Computed values

At the HSE06 level, ordered BeCd0.5Zn0.5TeSe (space group Cm, #8) (remark: doubtful: it includes the strain energy of another functional's geometry) shows a mixing enthalpy with respect to Cm Be2CdZnTe4 and Cm Be2CdZnSe4 of 26.13 meV atom⁻¹.